First-principles data

crystal & system & method & remark & result \\
\hline
Mo(110) with 3.6 Cl per nm² on its terrace & etch step *MoCl3 + *Cl → MoCl4(g) (the Mo is an adatom, and takes Cl from the terrace), 1.12 nm² cell & r²SCAN+rVV10 & not checked against measurements & ΔE$_r$ to the lowest-energy adsorbed product found -0.05 eV \\
Si(100)-(2×1), with one H on each dimer atom & reaction Si-H* + Si3H8 → Si-SiH(SiH3)2* + H2, 1.18 nm² cell & rev-vdW-DF2//r²SCAN+rVV10 & not checked against measurements & energy change of reaction from isolated reactants to adsorbed products -0.61 eV; reaction energy from the separated reactants to the separated products -0.53 eV; energy of desorption of the volatile product 0.07 eV \\
reaction Ir(EtCp)(cod)* → Ir(cyclo[CCH2CH2CHCHCH2CH2CH])(EtCp)* + H* on Ir(211) & cod: 1,5-cyclooctadiene & optB88-vdW//rev-vdW-DF2 & this method puts whole depositions too far uphill & surface reaction energy ΔE, each adsorbate in its own cell -1.38 eV \\
step in which adsorbed Rh(C$_2$H$_5$)(CO)$_2$ and adsorbed H react to give adsorbed Rh(CO)$_2$ and adsorbed C$_2$H$_6$ on Rh(111) & - & optB88-vdW//rev-vdW-DF2 & this method puts whole depositions too far uphill & surface reaction energy ΔE, each adsorbate in its own cell 0.02 eV \\
pristine Ru(0001) & reaction [C5H6O2]H* + Ru(EtCp)2 → [C5H6O2]Ru(EtCp)* + EtCpH (Ru(EtCp)2 = bis(ethylcyclopentadienyl)ruthenium) at a full inhibitor layer of acetylacetone (enol) (bound by Hacac → C5H7O2* + ½ H2; 2.5 per nm²), less one molecule per cell,, 1.57 nm² cell & r²SCAN+rVV10 & not checked against measurements & energy change of reaction from isolated reactants to adsorbed products 0.42 eV; reaction energy from the separated reactants to the separated products -0.09 eV \\
hydroxylated anatase TiO$_2$(001) bearing 4.7 terminal OH groups per nm² & etch step *Ti + *OH + HF(g) + NH3(g) → *Ti-F + H2O(g) + NH3(g) (HF turning OH into H2O, with NH3 as the proton's relay), 1.28 nm² cell & RPBE//r²SCAN+rVV10 & not checked against measurements & reaction energy from the separated reactants to the separated products -0.53 eV; ΔE (separated reactants → separated products, best site) -0.53 eV \\
pristine W(110) & reaction [C2H5O]* + HfI4 → I* + [C2H5O]HfI3 at a full inhibitor layer of ethanol (bound by EtOH → C2H5O* + ½ H2; 6.7 per nm²), less one molecule per cell,, 1.48 nm² cell & r²SCAN+rVV10 & not checked against measurements; the reference layer relaxed to a lower form & energy change of reaction from isolated reactants to adsorbed products -1.81 eV \\
pristine Cu(111) & reaction Hf(NMe2)4 → C8H23HfN4* + H* (by C-H scission; Hf(NMe2)4 = tetrakis(dimethylamido)hafnium) at a full inhibitor layer of acetic acid (bound by AcOH → C2H3O2* + ½ H2; 6.7 per nm²), less one molecule per cell,, 1.48 nm² cell & optB88-vdW//r²SCAN+rVV10 & not checked against measurements; a product has no bond to the surface, and might desorb & energy change of reaction from isolated reactants to adsorbed products -0.01 eV \\
OH- and NH-terminated β-Si$_3$N$_4$(0001) (6.0 OH/nm², 6.0 NH/nm²) & reaction O-H* + Hf(MeCp)2Me2 → O-Hf(MeCp)Me2* + MeCpH (Hf(MeCp)2Me2 = dimethylbis(methylcyclopentadienyl)hafnium), 1.50 nm² cell & HSE06-D3(BJ)//r²SCAN+rVV10 & not checked against measurements; the slab has a lower form & energy change of reaction from isolated reactants to adsorbed products -1.06 eV; reaction energy from the separated reactants to the separated products -0.52 eV; energy of desorption of the volatile product 0.54 eV \\
reaction ScHCp2* + H* → ScCp2* + H2* on Al/Sc-terminated Al3Sc(111) & - & RPBE//rev-vdW-DF2 & this method puts whole depositions too far uphill & surface reaction energy ΔE, each adsorbate in its own cell 0.42 eV \\
Al-to-Ir ligand transfer on Al/Ir-terminated IrAl(110) (Al(CH$_3$CH(CH$_2$)CH$_3$)3F* + IrF$_5$* → Al(CH$_3$CH(CH$_2$)CH$_3$)2F* + Ir(CH$_3$CH(CH$_2$)CH$_3$)F$_5$*) & - & RPBE//rev-vdW-DF2 & this method puts whole depositions too far uphill; a bond is so stretched that an adsorbate may be little more than its pieces & surface reaction energy ΔE, each adsorbate in its own cell -0.62 eV \\
non-crystalline SiO$_2$ & reaction Si-O + H2S → Si-SH + H-O of one molecule with one Si-O bond, at one 1.61 Å bond picked as typical, with the attacked Si bonded to 4 O, and the leaving O to 2 Si at an angle of 158° to the bond & PBE0-D3(BJ) on r²SCAN+rVV10 geometries & the same calculation in r2SCAN+rVV10 missed its lab check on reaction energies; a learned potential made the glass & reaction energy ΔE referenced to the isolated molecule and the bare glass, negative if favorable 1.42 eV \\
clean (100) surface of TiN & reaction SiMe(NMe2)3 → C7H20N3Si* + H* (by C-H scission, with the H going to the surface's N; SiMe(NMe2)3 = tris(dimethylamino)(methyl)silane), 1.16 nm² cell & rev-vdW-DF2//r²SCAN+rVV10 & not checked against measurements & energy change of reaction from isolated reactants to adsorbed products -0.07 eV \\
the reaction MoF5* + Si* → MoF4* + SiF* on Si-terminated tetragonal MoSi2(112) & - & r²SCAN+rVV10//rev-vdW-DF2 & this method puts whole depositions too far uphill; the surface itself rearranges & surface reaction energy ΔE, each adsorbate in its own cell -0.37 eV \\
bond scission of adsorbed SiCl$_3$OH that gives SiCl$_3$* and OH* on Si-terminated WSi$_2$(112) with the tetragonal crystal structure & - & r²SCAN+rVV10//rev-vdW-DF2 & not checked against measurements & surface reaction energy ΔE, each adsorbate in its own cell -1.19 eV \\
reaction Ru(acac)* → Ru(CH3C(O)CC(CH3)O)* + H* on Ru/Si-terminated CsCl-type RuSi(110) & acac: acetylacetonate & r²SCAN+rVV10//rev-vdW-DF2 & this method puts whole depositions too far uphill & surface reaction energy ΔE, each adsorbate in its own cell 0.12 eV \\
SiHCl$_3$* → SiCl$_3$* + H* on Co(0001) & - & rev-vdW-DF2 & not checked against measurements & surface reaction energy ΔE, each adsorbate in its own cell -1.55 eV \\
the reaction CH3NC(CH3)NCH2* → CH2NC(CH3)NCH2* + H* on Ni-terminated δ-Ni2Si(100) (axes b < a < c) & - & optB88-vdW//rev-vdW-DF2 & not checked against measurements & surface reaction energy ΔE, each adsorbate in its own cell 0.68 eV \\
amorphous MoO3 with 4.1 OH per nm² (a model of molybdenum's native oxide) & reaction O-H* + Ru(tmm)(CO)3 → O-Ru(CO)3(tmm·H)* (Ru(tmm)(CO)3 = tricarbonyl(trimethylenemethane)ruthenium) at a full inhibitor layer of 3-hexyne (bound by hexyne + H* → C6H11*; 2.7 per nm²), less one molecule per cell,, 1.46 nm² cell & optB88-vdW//r²SCAN+rVV10 & not checked against measurements; a surface atom is drawn up, over an unknown barrier; one patch of a glass that a learned potential made & energy change of reaction from isolated reactants to adsorbed products -0.59 eV \\
bare GaN(10-10) & etch step COF2(g) → COF (on 1 Ga and 1 N) + F (on 1 Ga) (COF2 breaking its C-F bond), 0.99 nm² cell & r²SCAN+rVV10 & not checked against measurements & product energy relative to the separated reactants -3.77 eV \\
the reaction H2O* → OH* + H* on N-terminated ε-TaN(10-11) & - & r²SCAN+rVV10//rev-vdW-DF2 & not checked against measurements & surface reaction energy ΔE, each adsorbate in its own cell -1.92 eV \\
*Si$_2$Cl$_6$ → *SiCl$_2$SiCl$_3$ + *Cl on the Ni/Si-terminated NiSi(111) facet & - & optB88-vdW//rev-vdW-DF2 & not checked against measurements & surface reaction energy ΔE, each adsorbate in its own cell -1.59 eV \\
the reaction CH2OH* → HCHO* + H* on Si-terminated PtSi(011) (axes b < a < c) & - & rev-vdW-DF2 & not checked against measurements & surface reaction energy ΔE, each adsorbate in its own cell -0.84 eV \\
non-crystalline Ta$_2$O$_5$ with 4.7 surface OH groups per square nanometer & reaction HfCp(OMe)3 → Hf(C5H5)(OMe)2* + OMe* (HfCp(OMe)3 = (cyclopentadienyl)trimethoxohafnium), 1.27 nm² cell & rev-vdW-DF2//r²SCAN+rVV10 & not checked against measurements; one patch of a glass that a learned potential made; the slab has a lower form & reaction energy before product desorption, relative to the separated reactants, with the surface annealed -1.92 eV \\
hydroxylated monoclinic ZrO$_2$(-111) facet bearing 4.5 bridging OH groups per square nanometer & reaction O-H* + Ru(chd)(CO)3 → O-Ru(CO)3(chd·H)* (Ru(chd)(CO)3 = tricarbonyl(1,3-cyclohexadiene)ruthenium), 1.33 nm² cell & ωB97M-V//r²SCAN+rVV10 & not checked against measurements & energy change of reaction from isolated reactants to adsorbed products -0.22 eV \\
the reaction Mo((CH3)3CN)2* → Mo(CH3C(CH2)(CH3)N)((CH3)3CN)* + H* on Si-terminated Mo3Si(110) & - & RPBE//rev-vdW-DF2 & this method puts whole depositions too far uphill & surface reaction energy ΔE, each adsorbate in its own cell 0.77 eV \\
elementary step SiHCl$_2$* + * → SiCl$_2$* + H* on Mo$_5$Si$_3$(110) with Si termination & - & r²SCAN+rVV10//rev-vdW-DF2 & not checked against measurements & surface reaction energy ΔE, each adsorbate in its own cell -0.10 eV \\
non-crystalline HfO$_2$ with 6.7 surface OH groups per square nanometer & reaction O-H* + Hf(NMe2)4 → O-Hf(NMe2)3* + HNMe2 (Hf(NMe2)4 = tetrakis(dimethylamido)hafnium) at a full inhibitor layer of butylphosphonic acid (bound by BuPO3H2 + OH* → PC4H10O3* + H2O; 3.3 per nm²), 1.19 nm² cell & HSE06-D3(BJ)//r²SCAN+rVV10 & not checked against measurements; one patch of a glass that a learned potential made & energy change of reaction from isolated reactants to adsorbed products 1.43 eV; reaction energy from the separated reactants to the separated products 0.03 eV \\
amorphous GeS2 & reaction S-S + HF → S-F + H-S of one molecule with one S-S bond, at one 2.05 Å bond picked as typical, with the attacked S bonded to 1 S and 1 Ge, and the leaving S to 2 S at an angle of 107° to the bond & rev-vdW-DF2 on r²SCAN+rVV10 geometries & the same calculation in r2SCAN+rVV10 missed its lab check on reaction energies; a learned potential made the glass & reaction energy ΔE referenced to the isolated molecule and the bare glass, negative if favorable 1.23 eV \\
the reaction Mo(NH2)I2* → Mo(NH2)I* + I* on Mo/N-terminated β-Mo2N(001) & - & rev-vdW-DF2 & this method puts whole depositions too far uphill; the program warned about an electronic state & surface reaction energy ΔE, each adsorbate in its own cell -0.47 eV \\
H-covered Ge$_{0.875}$Sn$_{0.125}$(001)-2×1, coherently strained to Ge (−1.9% in-plane strain) & reaction H* + H* → H2(g) (recombinative desorption) at neighbouring atoms of two dimers in one row (Ge-H and Ge-H), 2.56 nm² cell & r²SCAN+rVV10 & not checked against measurements; one random arrangement of the alloy & reaction energy including product desorption 1.50 eV; ΔE$_{rxn}$ (adsorbed products, before desorption) 1.42 eV; energy required to desorb the gaseous product 0.07 eV \\
organosilica glass (SiCOH) with Si:CH3 = 3:1 (model composition Si$_{30}$C$_{10}$O$_{55}$H$_{30}$) & reaction Si-CH3 + H2O → Si-OH + CH4 of one molecule with one Si-CH3 bond, at one 1.83 Å bond picked for a low transition state, with the attacked Si bonded to 3 O and 1 C, and the leaving C to 3 H and 1 Si at angles of 110°, 111° and 112° to the bond & r²SCAN+rVV10 & this method missed its lab check on reaction energies; the glass is a bond-switching model & reaction energy ΔE (from the isolated molecule and bare glass, byproduct released as gas, negative if favorable) -1.30 eV \\